Within ωB97X-D3(BJ), the initial complex formed between WBr₅ and CH₃SH in the gas phase before protolytic cleavage to W(CH₃S)Br₄ and HBr (S = 1/2) is found to have a H-Br bond distance (bond that forms during the reaction) of 2.91 angstrom and a MBO of the H–Br bond that forms in the reaction of 0.00.

Within ωB97X-D3(BJ), the first-order saddle point on the gas-phase protolysis pathway from Ti(OH)₂Br₂ + H₂O to Ti(OH)₃Br + HBr (reaction path with spin multiplicity 1) is found to have a length of the forming H–Br bond of 1.66 angstrom and a Mayer's bond order for the nascent hydrogen-bromine bond of 0.59.